DFT results

CsNaHgTe2 [I-4m2], (100) surface, 4.8 Å film by PBEsol => ionization potential 4.08 eV
diamond cubic Sn, (311) facet, hydrogen-terminated film, 7.9 Å thick by HSE06 => ionization potential 5.22 eV
CaCuBi, (110) film, about 9 Å thick, with Mg for the outermost Ca by PBEsol+D3(BJ) => ionization potential 3.95 eV
Zr2N2O [C2/m], (010) surface, 8.5 Å film by r2SCAN => ionization potential 4.70 eV
orthorhombic BeCd2O3 [Cmc2_1, #36], (110) facet, film 15.0 angstroms in thickness by SG4 => ionization potential 5.22 eV
tetragonal In4AlPAs4 [I-4m2, #119], (100) facet, film 4.2 angstroms in thickness by PBEsol => ionization potential 5.20 eV
tetragonal Ga2GeTe [I-42d, #122], (110) facet, film 8.4 angstroms in thickness by WC => ionization potential 4.58 eV
Cu2InAlTe4 [I-42m], (100) surface, 12.2 Å film by PBEsol => ionization potential 4.52 eV
BaAg2SiSe2Te2 [C2], (100) surface, 7.3 Å film by PBEsol => ionization potential 5.07 eV
rhombohedral ordered Cs0.25Rb0.75Au [R-3m, #166], (11-20) facet, film 11.5 angstroms in thickness by r2SCAN => ionization potential 3.48 eV
orthorhombic SrPb4Se5 [Immm, #71], (010) facet, film 12.2 angstroms in thickness by HSE06 => ionization potential 4.71 eV
orthorhombic NiSeO3 [Pnma, #62], (100) facet, film 11.7 angstroms in thickness by r2SCAN+rVV10 (remark: not the ground state) => ionization potential 7.07 eV